First-principles data

DFT-r2SCAN gives Sr8RhGa2 in No. 12 an average volume per atom of 36.5 Å³/atom.

r²SCAN+rVV10 gives MoO3Cl in No. 1 a shortest Mo–O bond length of 1.67 Å and a nearest-neighbour spacing d(Cl–Cl) of 2.00 Å.